Calculated properties

When a (1 1 0)-oriented surface of tetragonal AgBO2 (silver metaborate) (No. 122) (11.5 Å film) is calculated with DFT (r2SCAN), the average nearest-neighbour interatomic distance is 1.677 angstrom, the slab thickness d between the centres of the outermost atoms is 10.79 angstrom and the shortest nearest-neighbor distance is 1.341 angstrom.
When a nanosheet of orthorhombic ordered MoS1.5Se0.5 (No. 26) (4 layers) is calculated with HSE06+D3, the average nearest-neighbour interatomic distance is 2.400 angstrom, the distance between the outermost atomic planes is 22.28 angstrom and the mean spacing of neighbouring layers is 6.342 angstrom.
When a (100) film of Ta2WMo6 (about 12 Å thick (on the ordered crystal's own axes), with Co for the outermost Mo) is calculated with DFT-PBEsol, the average nearest-neighbour interatomic distance is 2.563 angstrom, the distance between the outermost atomic planes is 10.54 angstrom and the nearest-neighbor distance between a substituted site and the rest of the film is 2.281 angstrom.
We ran DFT-PBEsol on the (100) surface of Nb6MoCr (I4/mmm) (4.5 Å film) and found that its average nearest-neighbour interatomic distance is 2.558 angstrom, its slab thickness d between the centres of the outermost atoms is 2.223 angstrom and its shortest nearest-neighbor distance is 2.429 angstrom.
We ran DFT (r2SCAN) on the (010) surface of Rh5Cu (C2/m) (5.6 Å film) and found that its average nearest-neighbour interatomic distance is 2.601 angstrom, its slab thickness d between the centres of the outermost atoms is 3.663 angstrom and its shortest nearest-neighbor distance is 2.586 angstrom.
We ran DFT (r2SCAN) on a (0 1 0)-oriented surface of orthorhombic Hf3NbCN2 (No. 44) (11.3 Å film) and found that its average nearest-neighbour interatomic distance is 2.192 angstrom, its slab thickness d between the centres of the outermost atoms is 9.382 angstrom and its shortest nearest-neighbor distance is 2.132 angstrom.
We ran DFT (r2SCAN) on the (010) surface of AcCN2F (P21/m) (12.3 Å film) and found that its average nearest-neighbour interatomic distance is 1.717 angstrom, its slab thickness d between the centres of the outermost atoms is 10.60 angstrom and its shortest nearest-neighbor distance is 1.225 angstrom.
We ran DFT (r2SCAN) on a (10-10)-oriented surface of hexagonal Hf2Zr7 (No. 189) (22.4 Å film) and found that its average nearest-neighbour interatomic distance is 2.998 angstrom, its slab thickness d between the centres of the outermost atoms is 20.09 angstrom and its shortest nearest-neighbor distance is 2.931 angstrom.
We ran DFT (r2SCAN) on a (0 1 0)-oriented surface of monoclinic HfPtSi (No. 11) (3.9 Å film) and found that its average nearest-neighbour interatomic distance is 2.494 angstrom, its slab thickness d between the centres of the outermost atoms is 3.410 angstrom and its shortest nearest-neighbor distance is 2.362 angstrom.
When the (100) surface of MgSeO4 (I-4) (5.4 Å film) is calculated with DFT-PBEsol, the average nearest-neighbour interatomic distance is 1.698 angstrom, the slab thickness d between the centres of the outermost atoms is 4.484 angstrom and the shortest nearest-neighbor distance is 1.608 angstrom.
We ran DFT (r2SCAN) on a (1 0 0)-oriented surface of CuAl2-type dichromium boride (10.2 Å film) (remark: doubtful) and found that its average nearest-neighbour interatomic distance is 2.134 angstrom, its slab thickness d between the centres of the outermost atoms is 9.522 angstrom and its shortest nearest-neighbor distance is 2.089 angstrom.
When a (0 0 1)-oriented surface of orthorhombic SrCuS2 (No. 63) (9.0 Å film) is calculated with DFT (r2SCAN), the average nearest-neighbour interatomic distance is 2.392 angstrom, the slab thickness d between the centres of the outermost atoms is 7.037 angstrom and the shortest nearest-neighbor distance is 2.183 angstrom.
When a (1 0 0)-oriented surface of orthorhombic PbSn2Te3 (No. 71) (4.5 Å film) is calculated with DFT (r2SCAN), the average nearest-neighbour interatomic distance is 2.980 angstrom, the slab thickness d between the centres of the outermost atoms is 2.205 angstrom and the shortest nearest-neighbor distance is 2.959 angstrom.
We ran DFT-PBEsol on a (110) slab of Li2CdSb (about 7 Å thick, with Tl for the outermost Cd) and found that its average nearest-neighbour interatomic distance is 2.860 angstrom, its distance between the outermost atomic planes is 5.418 angstrom and its nearest-neighbor distance between a substituted site and the rest of the film is 2.988 angstrom.
We ran DFT-PBEsol on a (1 1 0)-oriented surface of tetragonal Ti4FeZn (No. 123) (10.4 Å film) and found that its average nearest-neighbour interatomic distance is 2.566 angstrom, its slab thickness d between the centres of the outermost atoms is 8.220 angstrom and its shortest nearest-neighbor distance is 2.393 angstrom.
When the (100) surface of TiMnSb (P4/nmm) (6.1 Å film) is calculated with DFT-PBEsol (remark: doubtful), the average nearest-neighbour interatomic distance is 2.449 angstrom, the slab thickness d between the centres of the outermost atoms is 4.405 angstrom and the shortest nearest-neighbor distance is 2.356 angstrom.
When a (1 1 0)-oriented surface of cubic RbK2P (No. 225) (8.4 Å film) is calculated with hybrid DFT (HSE06), the average nearest-neighbour interatomic distance is 3.318 angstrom, the slab thickness d between the centres of the outermost atoms is 6.514 angstrom and the shortest nearest-neighbor distance is 3.262 angstrom.
We ran hybrid DFT (HSE06) on a (1 0 0)-oriented surface of tetragonal Cs2CuAuCl6 (No. 139) (3.6 Å film) and found that its average nearest-neighbour interatomic distance is 2.495 angstrom, its slab thickness d between the centres of the outermost atoms is 3.231 angstrom and its shortest nearest-neighbor distance is 2.099 angstrom.
When a (1 1 0)-oriented surface of tetragonal Ti4Ga5Sn (No. 83) (9.0 Å film) is calculated with DFT (r2SCAN), the average nearest-neighbour interatomic distance is 2.677 angstrom, the slab thickness d between the centres of the outermost atoms is 7.844 angstrom and the shortest nearest-neighbor distance is 2.615 angstrom.
When a nanosheet of rhombohedral Ca2SCl2 (No. 166) (3 layers) is calculated with HSE06+D3, the average nearest-neighbour interatomic distance is 2.758 angstrom, the distance between the outermost atomic planes is 24.31 angstrom and the mean spacing of neighbouring layers is 9.110 angstrom.
We ran HSE06+D3 on a nanosheet of monoclinic ordered ZrS1.75Se0.25 (No. 8) (3 layers) and found that its average nearest-neighbour interatomic distance is 2.564 angstrom, its distance between the outermost atomic planes is 15.28 angstrom and its mean spacing of neighbouring layers is 6.103 angstrom.
We ran hybrid DFT (HSE06) on a (0 1 0)-oriented surface of orthorhombic Lu2ZrO5 (No. 63) (10.9 Å film) and found that its average nearest-neighbour interatomic distance is 2.065 angstrom, its slab thickness d between the centres of the outermost atoms is 9.814 angstrom and its shortest nearest-neighbor distance is 1.922 angstrom.
When the (11-20) surface of Mo2GaC (R3m) (4.5 Å film) is calculated with DFT (r2SCAN), the average nearest-neighbour interatomic distance is 2.180 angstrom, the slab thickness d between the centres of the outermost atoms is 3.347 angstrom and the shortest nearest-neighbor distance is 1.964 angstrom.
We ran DFT-PBEsol on a (11-20)-oriented surface of trigonal Fe3Co2Ni (No. 156) (3.7 Å film) (remark: not the ground state) and found that its average nearest-neighbour interatomic distance is 2.327 angstrom, its slab thickness d between the centres of the outermost atoms is 2.538 angstrom and its shortest nearest-neighbor distance is 2.216 angstrom.